First-principles data

Calculations on AgLi$_7$O$_4$ (No. 8) with DFT (PBEsol) yield a mass density of 3.327 g/cm^3, an average nearest-neighbor distance of 1.952 Å, a cell parameter a of 11.97 Å, a lattice constant b of 3.248 Å, a lattice parameter c of 5.741 Å and an angle between the a and c axes of the conventional cell of 99.73 degrees.